Simulation summary

r²SCAN gives cubic Zr12Co6In [No. 204] an interband ε2 (3 eV) of 17 and an interband ε2 (5 eV) of 8.3.
r²SCAN gives Ti6Rh2N [P21/c] an interband ε2 (0.5 eV) of 59, an interband ε2 (0.75 eV) of 49, an interband ε2 (1 eV) of 37, an interband ε2 (1.25 eV) of 31, an interband ε2 (1.5 eV) of 24 and an interband ε2 (2 eV) of 18.
r²SCAN gives orthorhombic NbGe2 (niobium digermanide) [No. 70] an interband ε2 (3 eV) of 20 and an interband ε2 (5 eV) of 20.
r²SCAN predicts that Ba4PdAu3 [Pmm2] has an interband ε2 (3 eV) of 7.2 and an interband ε2 (5 eV) of 4.8.
r²SCAN predicts that trigonal Zr4Bi2AsP [No. 164] has an interband ε2 (3 eV) of 18 and an interband ε2 (5 eV) of 8.8.
r²SCAN predicts that NiGe2 [C2/m] has an interband ε2 (0.5 eV) of 51, an interband ε2 (0.75 eV) of 40, an interband ε2 (1 eV) of 36, an interband ε2 (1.25 eV) of 35, an interband ε2 (1.5 eV) of 33 and an interband ε2 (2 eV) of 32.
r²SCAN predicts that hexagonal Ti4C2AsTe [No. 187] has an interband ε2 (0.5 eV) of 57, an interband ε2 (0.75 eV) of 37, an interband ε2 (1 eV) of 34, an interband ε2 (1.25 eV) of 27, an interband ε2 (1.5 eV) of 18 and an interband ε2 (2 eV) of 16.
r²SCAN gives orthorhombic Sc6Rh5Au [No. 65] an interband ε2 (3 eV) of 6.7 and an interband ε2 (5 eV) of 12.
r²SCAN predicts that orthorhombic Zr4Ru3Pd [No. 47] has an interband ε2 (0.5 eV) of 58, an interband ε2 (0.75 eV) of 47, an interband ε2 (1 eV) of 35, an interband ε2 (1.25 eV) of 26, an interband ε2 (1.5 eV) of 23 and an interband ε2 (2 eV) of 18.
r²SCAN gives monoclinic Sr3La2N4 [No. 12] an interband ε2 (3 eV) of 4.9 and an interband ε2 (5 eV) of 5.1.
r²SCAN gives orthorhombic NiZnGa [No. 47] an interband ε2 (3 eV) of 13 and an interband ε2 (5 eV) of 8.2.
r²SCAN gives tetragonal V4Ni5Rh4 [No. 87] an interband ε2 (0.5 eV) of 92, an interband ε2 (0.75 eV) of 72, an interband ε2 (1 eV) of 57, an interband ε2 (1.25 eV) of 50, an interband ε2 (1.5 eV) of 49 and an interband ε2 (2 eV) of 47.